DFT results

In2SnSe (space group I-42d), (110) surface, 4.5 Å film by PET-OMat-S+D3(BJ) (machine-learned potential) → surface energy 0.39 J/m²
Ca2PdIn (space group P4/mmm), (110) surface, 7.4 Å film by r2SCAN+SOC → surface energy 0.79 J/m²
ZrTiSi (space group P4/nmm), (100) facet, 3.8 Å thick by PET-OMAD-S (machine-learned potential) → surface energy 2.15 J/m²
Nb2CN (space group P3m1), (11-20) surface, 4.6 Å film by PET-OMAD-S (machine-learned potential) → surface energy 2.72 J/m²